First-principles data

1. Mn3Ir13 (Amm2): PET-OMat-S (machine-learned potential) (remark: not the ground state) atomic volume 14.2 Å³/atom
2. Cr2 K1 O8 Rb1 Sr1 (R3m), biaxial ε∥ = +4.5%, (0001) plane: HSE atomic volume 16.8 Å³/atom